With PET-OMat-S (machine-learned potential), we obtain for a neutral Sb antisite on the Pd site (Sb_Pd) in ZrPd₂Sb (space group P6₃/mmc, no. 194) (32-site supercell, all Δμ = 0 relative to the elemental phases) a formation energy E_f of 2.43 eV.
Calculations on a neutral Rh-site vacancy (V_Rh) (next to 12 Rh) in WRh₇ (space group Fm3̄m, no. 225) (32-atom simulation cell, Rh-rich chemical potentials) with r²SCAN-L (remark: doubtful) yield a formation energy E_f of 1.75 eV.
Calculations on neutral Rb on the K site in tetragonal Cd<sub>2</sub>KRbAs<sub>2</sub> (space group P4mm) (24-atom cell, from the pure elements) with HSE (remark: doubtful: it includes the strain energy of another functional's geometry) yield a formation energy E_f of 0.07 eV.
With optB88-vdW, we obtain for a neutral H interstitial (Hᵢ) in Ti₃TaAl₄ (space group C2/m, no. 12) (32-site supercell, all Δμ = 0 relative to the elemental phases) (remark: doubtful: it includes the strain energy of another functional's geometry) a formation energy E_f of 0.07 eV.
With vdW-DF, we obtain for a neutral H interstitial (Hᵢ) in CdZn₂O₃ (space group Cc, no. 9) (36-site supercell, all Δμ = 0 relative to the elemental phases) (remark: doubtful: it includes the strain energy of another functional's geometry) a formation energy E_f of 0.98 eV.
With optB86b-vdW, we obtain for a neutral O-site vacancy (V_O) (2-fold site) in SrSnP₂O₈ (space group P3̄, no. 147) (36-site supercell, all Δμ = 0 relative to the elemental phases) (remark: doubtful: it includes the strain energy of another functional's geometry) a formation energy E_f of 3.93 eV.
Calculations on the neutral Zr self-interstitial (Zrᵢ) in ZrGaAl (space group Pnma, no. 62) (24-site supercell, all Δμ = 0 relative to the elemental phases) with SevenNet-l3i5 (machine-learned potential) yield a formation energy E_f of 4.20 eV.
With MACE-MPA-0 (machine-learned potential), we obtain for a neutral Pd antisite on the In site (Pd_In) in PdAu₄In₂ (space group Cmmm, no. 65) (28-site supercell, all Δμ = 0 relative to the elemental phases) a formation energy E_f of 0.72 eV.